First-principles data

Measurements on MgSO4(H2O)4 (P21/c) find a formation enthalpy of -595.5 kcal/mol. We ran r2SCAN+rVV10 on triclinic MgSO4·4H2O [P1, #1] and found that its heat of formation is -1.44 eV/atom.
We ran DFT (r2SCAN) on Mn2Pd2Be [Immm] and found that its heat of formation is -0.23 eV/atom.
We ran r2SCAN+U on tetragonal Lu2NiO5 [P42/mbc, #135] and found that its heat of formation is -2.67 eV/atom.
When Sc2In2N3 [P-3m1] is calculated with DFT (r2SCAN), the heat of formation is -1.21 eV/atom.
We ran r2SCAN+rVV10 on rhombohedral ScMn3P3 [R3m, #160] and found that its heat of formation is -0.82 eV/atom.
When tetragonal W5AuBi [P4mm, #99] is calculated with DFT (r2SCAN), the heat of formation is 0.05 eV/atom.
When triclinic CuZnV2O6 [P1, #1] is calculated with r2SCAN+U, the heat of formation is -1.98 eV/atom.
When monoclinic CuIn3Si2 [C2/m, #12] is calculated with DFT (r2SCAN), the heat of formation is 0.01 eV/atom.
When HfO(NO3)2 [P21] is calculated with r2SCAN+rVV10, the heat of formation is -1.29 eV/atom.
When monoclinic Li2TaO3 [Pc, #7] is calculated with DFT (r2SCAN), the heat of formation is -2.65 eV/atom.
When CsLiMgH4 [P63] is calculated with DFT (r2SCAN), the heat of formation is -0.33 eV/atom.
We ran DFT (r2SCAN) on monoclinic Y3InN4 [P2/c, #13] and found that its heat of formation is -1.44 eV/atom.
We ran r2SCAN+rVV10 on trigonal Ag5PO4 [P31m, #157] and found that its heat of formation is -0.94 eV/atom.
When cubic ScNiSb [F-43m, #216] is calculated with DFT (r2SCAN), the heat of formation is -0.39 eV/atom.
When Cr3O5 [C2/c] is calculated with r2SCAN+U, the heat of formation is -2.25 eV/atom.
Measurements on VO2 (P21/c) find a formation enthalpy of -2.47 eV/atom (298 K). We ran r2SCAN+U on tetragonal vanadium dioxide [P4/nmm, #129] and found that its heat of formation is -2.34 eV/atom.
When rhombohedral In3NbS6 [R-3m, #166] is calculated with r2SCAN+rVV10, the heat of formation is -0.79 eV/atom.
When hexagonal Al2MoSe4 [P63/mmc, #194] is calculated with r2SCAN+rVV10, the heat of formation is -0.64 eV/atom.
When orthorhombic W2Ge [Cmcm, #63] is calculated with DFT (r2SCAN), the heat of formation is 0.25 eV/atom.
We ran r2SCANh on orthorhombic TiTa2ON4 [Pmma, #51] and found that its heat of formation is -1.74 eV/atom.
When hexagonal YPd3Bi3 [P63/mmc, #194] is calculated with r2SCAN+rVV10, the heat of formation is -0.43 eV/atom.
When Zr2CO6 [P-1] is calculated with r2SCAN+rVV10, the heat of formation is -2.95 eV/atom.
When cubic Zn2Co3AlS8 [P-43m, #215] is calculated with DFT (r2SCAN), the heat of formation is -0.78 eV/atom.
When PbSc2O2 [I4/mmm] is calculated with DFT (r2SCAN), the heat of formation is -2.68 eV/atom.
When Ni2Fe2O3(SeO3)2 [P321] is calculated with r2SCAN+U+rVV10, the heat of formation is -1.25 eV/atom.
When hexagonal Mn2GaC [P63/mmc, #194] is calculated with DFT (r2SCAN), the heat of formation is -0.16 eV/atom.
When hexagonal ThNi2 [P6/mmm, #191] is calculated with DFT (r2SCAN), the heat of formation is -0.37 eV/atom.
When Cs3YBi2Se6 [C2/m] is calculated with r2SCAN+rVV10, the heat of formation is -1.30 eV/atom.
We ran SCAN on BaCaSi [P-62m] and found that its heat of formation is -0.44 eV/atom.
We ran r2SCAN+rVV10 on Ga2Se [R-3] and found that its heat of formation is -0.41 eV/atom.
When Si2Sb2Te [P2/c] is calculated with r2SCAN+rVV10, the heat of formation is 0.03 eV/atom.
We ran DFT (r2SCAN) on cubic Co7Al [Im-3m, #229] and found that its heat of formation is -0.12 eV/atom.